Calculated properties

GGA-PBE gives neutral Ge on the N site (Ge(N)) (next to 3 Ge and 1 Sn) in cubic SnGe5N8 (space group F-43m) (28-atom supercell) a mean outward shift of the defect site's first shell of neighbours of 0.250 Å and a largest shift of a host atom of 0.605 Å.
GGA-PBE predicts that a neutral vacancy on the Li sublattice (V(Li)) (13-fold site) in cubic Li15Si4 (space group I-43d) (38-site supercell, μ_Li at the Li-rich limit) has a defect formation energy of 1.32 eV.
GGA-PBE gives the (0001) surface of Ni3Ti-type HfPd3 (7.0 Å thin film) a work function of 4.88 eV.
optB88-vdW gives cubic Cd4TeSe3 (space group P-43m) a volume of 31.6 Å³ per atom.
r²SCAN0 gives Sn substituting for Al (Sn(Al)) in trigonal lithium aluminum disulfide (space group P3m1) (1/9 substitution) (remark: doubtful) a calculated widest gap near the Fermi level of 1.700 eV.
GGA-PBE predicts that B substituting for C (B(C)) in tetragonal Si5C (space group I-4m2) (1/5 substitution) (remark: doubtful) has a density of states within about 0.4 eV of the Fermi level of 0.140 states/eV per atom.
GGA-PBEsol gives tetragonal Ge5C (space group I-4m2) a density of states within about 0.4 eV of the Fermi level of 0.142 states/eV per atom.
SCAN predicts that neutral Se on the Bi site (Se(Bi)) in rhombohedral SnBiSbSe4 (space group R3m) (pure-element reservoirs, 28-atom supercell) (remark: doubtful: it includes the strain energy of another functional's geometry) has a defect formation energy of 1.43 eV.